Computed values

1. reaction 1/2 [ScCl3]2(g) + 5/2 SiH2Cl2(g) → ScSi(s) + 3/2 SiHCl3(g) + 7/2 HCl(g): optB88-vdW//rev-vdW-DF2 (remark: this method missed its lab check, putting depositions too far uphill) ΔE_rxn (electronic) 4.10 eV, free energy of reaction, ΔGr, at 200 °C and a partial pressure of 1 bar for each gas 3.03 eV, free energy of reaction, ΔGr, at 300 °C and a partial pressure of 1 bar for each gas 2.83 eV, free energy of reaction, ΔGr, at 400 °C and a partial pressure of 1 bar for each gas 2.62 eV
2. reaction 134/5 CuAl(s) + [Cu(iPr-amd)]2(g) → 16/5 Cu9Al4(s) + 5/2 Al4C3(s) + 4 AlN(s) + 17/2 CH4(g), iPr-amd: N,N'-diisopropylacetamidinate: rev-vdW-DF2 (remark: this method missed its lab check, putting depositions too far uphill) ΔE_rxn (electronic) -16.46 eV, free energy of reaction, ΔGr, at 200 °C and a partial pressure of 1 bar for each gas -21.68 eV, free energy of reaction, ΔGr, at 300 °C and a partial pressure of 1 bar for each gas -22.56 eV, free energy of reaction, ΔGr, at 400 °C and a partial pressure of 1 bar for each gas -23.44 eV
3. reaction Ru(chd)(CO)3(g) + 3 H2O(g) → Ru(s) + C6H6(g) + 3 CO2(g) + 4 H2(g), chd: 1,3-cyclohexadiene: rev-vdW-DF2 (remark: this method missed its lab check, putting depositions too far uphill) ΔE_rxn (electronic) 0.30 eV, free energy of reaction, ΔGr, at 200 °C and a partial pressure of 1 bar for each gas -2.51 eV, free energy of reaction, ΔGr, at 300 °C and a partial pressure of 1 bar for each gas -2.94 eV, free energy of reaction, ΔGr, at 400 °C and a partial pressure of 1 bar for each gas -3.38 eV
4. reaction CoCp(CO)2(g) + 4 O3(g) → Co(s) + 7 CO2(g) + 5/2 H2(g): rev-vdW-DF2 (remark: this method missed its lab check, putting depositions too far uphill) ΔE_rxn (electronic) -30.22 eV, free energy of reaction, ΔGr, at 200 °C and a partial pressure of 1 bar for each gas -32.98 eV, free energy of reaction, ΔGr, at 300 °C and a partial pressure of 1 bar for each gas -33.51 eV, free energy of reaction, ΔGr, at 400 °C and a partial pressure of 1 bar for each gas -34.04 eV
5. reaction Ir(acac)3(g) + 18 HCOOH(g) → Ir(s) + 33 CO(g) + 39/2 H2(g) + 9 H2O(g), acac: acetylacetonate: r2SCAN+rVV10//rev-vdW-DF2 (remark: this method missed its lab check, putting depositions too far uphill) ΔE_rxn (electronic) 41.44 eV, free energy of reaction, ΔGr, at 200 °C and a partial pressure of 1 bar for each gas 6.52 eV, free energy of reaction, ΔGr, at 300 °C and a partial pressure of 1 bar for each gas 0.49 eV, free energy of reaction, ΔGr, at 400 °C and a partial pressure of 1 bar for each gas -5.55 eV
6. reaction 2 Mo2N(s) + N2H4(g) → 4 MoN(s) + 2 H2(g): rev-vdW-DF2 (remark: not checked against measurements) ΔE_rxn (electronic) -2.50 eV, free energy of reaction, ΔGr, at 200 °C and a partial pressure of 1 bar for each gas -3.19 eV, free energy of reaction, ΔGr, at 300 °C and a partial pressure of 1 bar for each gas -3.23 eV, free energy of reaction, ΔGr, at 400 °C and a partial pressure of 1 bar for each gas -3.28 eV
7. reaction Co(iPr-amd)2(g) + SiH3CH3(g) → CoSi(s) + 4 CH3CCH(g) + 2 CH3CN(g) + 1/2 C2H4(g) + 8 H2(g) + N2(g), iPr-amd: N,N'-diisopropylacetamidinate: rev-vdW-DF2 (remark: this method missed its lab check, putting depositions too far uphill) ΔE_rxn (electronic) 12.11 eV, free energy of reaction, ΔGr, at 200 °C and a partial pressure of 1 bar for each gas 0.61 eV, free energy of reaction, ΔGr, at 300 °C and a partial pressure of 1 bar for each gas -1.35 eV, free energy of reaction, ΔGr, at 400 °C and a partial pressure of 1 bar for each gas -3.33 eV
8. reaction 3 Hf(N(CH3)2)3Cp(g) + 4 NH3(g) → Hf3N4(s) + 3 CpH(g) + 9/2 C2H4(g) + 9 HCN(g) + 18 H2(g): RPBE//rev-vdW-DF2 (remark: this method missed its lab check, putting depositions too far uphill) ΔE_rxn (electronic) 19.13 eV, free energy of reaction, ΔGr, at 200 °C and a partial pressure of 1 bar for each gas -3.44 eV, free energy of reaction, ΔGr, at 300 °C and a partial pressure of 1 bar for each gas -7.15 eV, free energy of reaction, ΔGr, at 400 °C and a partial pressure of 1 bar for each gas -10.87 eV